ωB97X-D3(BJ) run on oxidative addition of CH3OH to Ir(hfac)(CO) in the gas phase, giving IrH(CH3O)(hfac)(CO), hfac: hexafluoroacetylacetonate finished: activation entropy at 298 K and 1 bar (from separated reactants, singlet path) = -174.0 J/(mol K), zero-point contribution to the activation enthalpy (from separated reactants, singlet path) = -5.2 kJ/mol
HSE06 run on monoclinic gallium oxide, In-vacancy pair (In_Ga–V_O), ground-state configuration in each charge state (remark: not checked against measurements) finished: lowest principal value of the elastic dipole (positive if it expands the crystal) (charge 0) = -1.4 eV, middle principal value of the elastic dipole (positive if it expands the crystal) (charge 0) = 5.8 eV, highest principal value of the elastic dipole (positive if it expands the crystal) (charge 0) = 6.5 eV
DD-r²SCAN run on diamond cubic Si (Fd-3m), Au on Si's site next to interstitial H, in its lowest form at each charge (remark: the spin is unsure) finished: lowest principal value of the elastic dipole (positive if it expands the crystal) (charge 0) = 0.6 eV, middle principal value of the elastic dipole (positive if it expands the crystal) (charge 0) = 1.7 eV, highest principal value of the elastic dipole (positive if it expands the crystal) (charge 0) = 9.4 eV
HSE06 run on isolated Si adatom on an unsupported InSe monolayer (remark: the same atoms are lower as another defect; such sites, shapes and spins missed their lab check) finished: distance from the Si atom to its nearest neighbour, Se (charge -1) = 2.27 Å, Bader charge of the Si atom (charge -1) = 0.42 e
r²SCAN+rVV10 run on a-InGaZnO4 with 6.9 surface OH sites per nm², band of the O-H stretch of OH bonded to Ga (one mode per cell) at the reacting site before the step O-H* + O-SiH2(NEt2)* → (O)2SiH2* + HNEt2 (earlier: SiH2(NEt2)2 binds at O-H and loses NEt2 as HNEt2), in-plane cell area of 1.2 nm² (remark: not checked against measurements; one small patch, and a learned potential made the glass) finished: infrared intensity (per cell, field normal to the surface) = 2.3 km/mol
r²SCAN with semicore states run on amorphous oxide with a metal composition of In:Ga:Zn = 1:2:1, In atom (bonded to 6 O at 2.07 to 2.44 Å), no defects, quench #8 (remark: such values missed their lab check, which had only other elements; a learned potential made the glass; the sign means little, as η is near 1) finished: quadrupole coupling C_Q of ¹¹⁵In = 143 MHz
DD-r²SCAN run on wurtzite aluminum nitride (P6_3mc), Mn incorporated on the Al sublattice (Mn_Al), net spin moment: 2 μB for charge +2, 3 μB for charge +1 (remark: such values missed their lab check) finished: emission width at 0 K (electron capture at charge +2) = 0.66 eV
r²SCAN+rVV10//rev-vdW-DF2 run on reaction Ru(C2H5)Cp(CO)2(g) + 5/2 HCHO(g) → Ru(s) + 7/2 C2H2(g) + 9/2 CO(g) + 4 H2(g) (remark: this method missed its lab check, putting depositions too far uphill) finished: electronic reaction energy = 11.94 eV, reaction free energy with each gas at 1 bar (200 °C) = 4.98 eV, reaction free energy with each gas at 1 bar (300 °C) = 3.77 eV, reaction free energy with each gas at 1 bar (400 °C) = 2.55 eV
r²SCAN+rVV10 on r²SCAN geometries run on rhodium interstitial in amorphous Al2SiO5, +2 charge state, Fermi level at the middle of the gap, averaged over supercells using the most stable site in each (remark: not checked against measurements; a learned potential made the glass) finished: solution energy (against bulk Rh) = 3.76 eV, solution energy (against a free Rh atom) = -2.03 eV
HSE06 on r²SCAN geometries run on amorphous oxide with a metal composition of In:Ga:Zn = 2:3:1, In atom (with a share of the trapped electrons; neighbours O at 2.17, 2.31 and 2.47 Å; nearest metal Ga at 2.87 Å; 1.45 Å from the defect) at an O vacancy with one H 2.0 Å away (charge -1; as H on metal; the missing O was bonded to 1 In and 2 Ga; the metals nearest to the vacant site are In at 1.5 Å, Ga at 2.0 Å, Ga at 2.6 Å, Zn at 3.3 Å and Ga at 3.4 Å) (remark: such values missed their lab check, which had only other elements; a learned potential made the glass; it may ionize in a larger cell; metals trap two of the electrons, and in HSE06 such forms are almost never as stable as charge +1; the sign means little, as η is near 1) finished: quadrupole coupling C_Q of ¹¹⁵In = 292 MHz, field-gradient asymmetry η = 0.99
optB88-vdW//rev-vdW-DF2 run on *Al(CH3)2Cl → *Al(CH3)Cl + *CH3 on RhAl(110) (Al/Rh-terminated, Rh precoverage 15.8 nm⁻²), in-plane cell area 1.01 nm² (remark: the same calculation in rev-vdW-DF2 missed its lab check on clean surfaces' barriers; an adsorbed state may be short-lived; it may split as it lands; no saddle, as the path falls straight to the products; the top lies below the separated reactants or products) finished: energy of the proposed path's top above the adsorbed reactant = -0.07 eV
HSE06 on r²SCAN+rVV10 geometries run on polar orthorhombic (Pca21) Hf0.5Zr0.5O2 with La on 6.25% of the cation sites, Ce on 3.12% of the cation sites and compensating vacancies on 1.56% of the O sites, stress-free, one quasi-random Zr15Hf14La2CeO63 cell, uniform polarization reversal through the tetragonal structure (remark: the tetragonal structure is distorted) finished: calculated band gap (at the transition state) = 4.05 eV
r²SCAN+rVV10 run on a single Pt adatom on Ta(110) under 1.5% of biaxial compression (remark: this method missed its lab check on metal adatoms) finished: adsorption energy from the free atom (negative if bound) = -7.596 eV
r2SCAN run on amorphous In-Zn mixed oxide with a molar In-to-Zn ratio of 1:1, H atom (neighbours Zn at 1.61 Å (which has 3 O), Zn at 1.66 Å (2 O); nearest O at 2.77 and 2.81 Å) at an O vacancy holding one H (charge 0; as H on metal; the missing O was bonded to 1 In and 2 Zn; nearest metals Zn at 1.8 Å, Zn at 1.9 Å, In at 2.7 Å, Zn at 3.2 Å and Zn at 3.7 Å) (remark: not checked against measurements; a learned potential made the glass; this form is never the stable one in HSE06) finished: isotropic ¹H hyperfine coupling = 31.2 MHz, principal ¹H hyperfine value (smallest in size) = 29.3 MHz, principal ¹H hyperfine value (middle in size) = 29.8 MHz, principal ¹H hyperfine value (largest in size) = 34.4 MHz
optB88-vdW//rev-vdW-DF2 run on reaction Mo((CH3)3CN)2Cl2* → Mo((CH3)3CN)2Cl* + Cl* on Mo(110) precovered with 6.8 Cl per nm², in-plane cell area 1.75 nm² (remark: the same calculation in rev-vdW-DF2 missed its lab check on clean surfaces' barriers; an earlier saddle may be higher) finished: energy of the transition state relative to the gas-phase reactant = -1.74 eV
rev-vdW-DF2 run on an adlayer of AlCl on Al/Cu-terminated η2-CuAl(001) (axes b < c < a), 1.23 nm² cell finished: mean Bader charge per adsorbate (3.2 per nm²) = 0.03 e, work function (4.1 per nm²) = 5.19 eV, mean Bader charge per adsorbate (4.1 per nm²) = -0.01 e, work function (5.7 per nm²) = 5.12 eV, mean Bader charge per adsorbate (5.7 per nm²) = 0.03 e, work function (6.5 per nm²) = 5.03 eV
DD-PBE0 on HSE06 geometries run on rutile germanium dioxide (P4_2/mnm), Fe incorporated on the Ge sublattice (Fe_Ge), charge -1, spin 5/2, about D2h symmetry, nucleus: Ge with 6 O at 1.84 to 1.93 Å, 2.87 Å from the atom with the most spin, mean of 2 alike finished: quadrupole coupling eQVzz/h of ⁷³Ge = -25.0 MHz, net spin on the atom (in its Voronoi cell) = 0.003 electrons
rev-vdW-DF2 run on Al(CH3O)(CH3)(ads) → Al(CH3)(ads) + CH3O(ads) on Al-terminated ZrAl3-type ZrAl3(110) (remark: this method puts whole depositions too far uphill) finished: reaction energy (each species adsorbed separately) = 0.16 eV
optB88-vdW//rev-vdW-DF2 run on reaction Rh(EtCp)(CO)2* + O* → Rh(EtCp)(CO)* + CO2* on Rh(111) precovered with 7.6 O per nm², in-plane cell area 1.57 nm² (remark: the same calculation in rev-vdW-DF2 missed its lab check on clean surfaces' barriers; the layer rearranges into a higher form than its reference, and a lower one may exist; the layer has a lower arrangement that the search missed; the search may have missed a lower arrangement of the layer) finished: activation barrier from the separately adsorbed reactants = 0.95 eV
harmonic transition-state theory on RPBE//rev-vdW-DF2 run on dissociation of adsorbed PFO into adsorbed PO and F on Pt(111) finished: log10 of the forward rate constant in s⁻¹ (200 °C) = 2.6, log10 of the forward rate constant in s⁻¹ (300 °C) = 4.5, log10 of the forward rate constant in s⁻¹ (400 °C) = 5.8, log10 of the backward rate constant in s⁻¹ (300 °C, per site at unit coverages) = 9.5
RPBE//r²SCAN+rVV10 run on low-cristobalite SiO2(101) with 4.9 single silanol groups per square nanometre, reaction O-WF5* + H2 → O-WHF4* + HF (co-reactant's ligand exchange; following O-H* + WF6 → O-WF5* + HF; the grafted W is bonded to one O of the surface), A = 1.63 nm² per surface cell (remark: r2SCAN+rVV10 missed its lab check on barriers) finished: activation barrier (from the adsorbed state) = 1.78 eV, transition-state energy (relative to the separated reactants) = 1.85 eV, reverse barrier (from the adsorbed products) = 0.18 eV, overall barrier (largest rise from any state to a later one, desorption included) = 1.90 eV
ωB97X-D3(BJ) run on transition state of the gas-phase ligand exchange Ru(MeCp)2 + AlCl3 → Ru(MeCp)Cl + Al(MeCp)Cl2, singlet pathway, elementary step 1 of 2 finished: Al-C distance (bond that the reaction forms) = 2.02 Å, Al-C Mayer bond order (bond that the reaction forms) = 0.74
r²SCAN on r²SCAN+rVV10 geometries run on amorphous Si40O40N18C10H14 cell representing SiOCN with 11 at.% H, reaction Si-O + HBr → Si-Br + H-O of one molecule with one Si-O bond, at a typical Si–O–Si linkage of 120°, breaking bond 1.62 Å, target Si bonded to 3 O and 1 N, leaving O to 2 Si (remark: not checked against measurements; the glass is a bond-switching model) finished: energy of the molecule beside the bond before it reacts (relative to the free gas and the empty glass) = -0.14 eV
r2SCAN run on dimolybdenum carbide (Pbcn), Y diffusion via vacancies, on the Mo site, paired with a V_Mo, axes a < c < b (remark: not checked against measurements) finished: solute-vacancy binding energy (positive if they attract) = 1.16 eV
PBE0-D3(BJ)//ωB97X-D3(BJ) run on reactant complex of the gas-phase oxidative addition Ru(tmm)(CO)2 + H2S → RuH(tmm)(SH)(CO)2, singlet; tmm: trimethylenemethane (remark: not checked against measurements) finished: enthalpy at 298 K relative to the separated reactants = -111.6 kJ/mol
r2SCAN run on amorphous In-Zn mixed oxide with a molar In-to-Zn ratio of 1:3, 9 O atoms (those within 4 Å of the defect) at an O vacancy (charge +2; the missing O was bonded to 2 In and 2 Zn; nearest metals Zn at 2.3 Å, Zn at 2.4 Å, In at 2.5 Å, In at 2.6 Å and Zn at 2.9 Å) (remark: not checked against measurements; a learned potential made the glass; without the cell's charged background, about 0.2 eV higher per unit of positive charge) finished: mean initial-state O 1s binding-energy shift (relative to the same atoms without the defect) = 0.32 eV
r²SCAN+rVV10 run on beta-PbF2 (111), reaction Pb(NH3)* + 2 F* → Pb vacancy + PbF2(NH3)(g) at a top Pb atom (originally bonded to 7 F), surface area of 1.35 nm² per cell (remark: not checked against measurements; the vacancy's form may be peculiar to r2SCAN+rVV10) finished: desorption energy of the etch product = 2.42 eV
DLPNO-CCSD(T)/CBS//B3LYP-D4 plus ωB97M-V/SMD solvation run on OH⁻-mediated scission of the Si-O bond in Si(OH)3-OH, in water, microsolvated with 1 extra H2O, 1 mol·L⁻¹ etchant, associative (via adduct) (remark: this method missed its lab check; with so few waters the separated reactants lie too high, so the etchant seems too reactive) finished: Gibbs energy of the reactant complex relative to the separated reactants (25 °C) = -28.7 kJ/mol, Gibbs energy of the first transition state relative to the separated reactants (Si-O forms and H transfer, 25 °C) = 22.6 kJ/mol, Gibbs energy of the intermediate relative to the separated reactants (adduct, 25 °C) = -15.5 kJ/mol, Gibbs energy of the second transition state relative to the separated reactants (Si-O breaks and H transfer, 25 °C) = 22.4 kJ/mol, Gibbs energy of the product complex relative to the separated reactants (25 °C) = -27.6 kJ/mol
PBEsol run on hydroxylated m-HfO2(-111) with 2.3 terminal and 2.3 bridging OH groups per nm², band of the Hf-N stretch of NH bonded to C and Hf (mixed with the skeletal bend at C bonded to two C and N; skeletal bend at Hf bonded to N and six O; the lower in wavenumber of 2 such; one mode per cell) at the reacting site after the step OH* + aniline → NHPh* + H2O, in-plane cell area of 1.3 nm² (remark: such values missed their lab check in r2SCAN+rVV10; the product may have lower forms; less sure, as it couples to atoms that were held) finished: harmonic wavenumber = 331 cm-1
ωB97X-D3(BJ) run on activated complex in the gas-phase protolytic reaction between SiH2FI and HF that yields SiH2F2 and HI, along the singlet reaction coordinate finished: H-I distance (forming bond) = 2.13 Å, H-I Mayer bond order (forming bond) = 0.27
HSE06 run on O interstitial near the amorphous ZrO2/amorphous Al2O3 interface, inside the amorphous Al2O3 film, 4.9 Å off interface 1, +2 state bonded to 2 aluminum and 1 oxygen, -2 state bonded to 4 aluminum (remark: one site in one model; shallow levels aren't counted; includes a wider rearrangement of the stack) finished: stable charge with the Fermi level at the VBM of amorphous ZrO2 = 2 e, stable charge with the Fermi level at the CBM of amorphous ZrO2 = -2 e
HSE06-D3(BJ) on r²SCAN+rVV10 geometries run on bilayer of ZrSSe (Se-Zr-S from the bottom) on GaSe in AbbA AbC stacking, stacking order: bottom → top, anions: uppercase, in-plane lattices: strained to match (remark: not checked against measurements) finished: electrostatic potential step (vacuum above minus below) = -35.4 mV